First-principles data

* freestanding Hf₀.₅Zr₀.₅O₂ membrane with (101) faces and 5 cation layers, derived from the tetragonal P42/nmc polymorph, indexed with a = 3.6 Å, b = 3.6 Å, c = 5.2 Å, alternating Hf/Zr layers, coverage of 3 H₂O per 45 Å² surface cell on each side: r2SCAN+rVV10 (remark: not checked against measurements; it may have no barrier to the lower form; sensitive to the arrangement of H; only metastable) effective coordination number in cation layer 1, counted from the surface with the higher vacuum level 5.9, effective coordination number in cation layer 2, counted from the surface with the higher vacuum level 6.2, effective coordination number in cation layer 3, counted from the surface with the higher vacuum level 6.4, effective coordination number in cation layer 4, counted from the surface with the higher vacuum level 6.3, effective coordination number in cation layer 5, counted from the surface with the higher vacuum level 5.9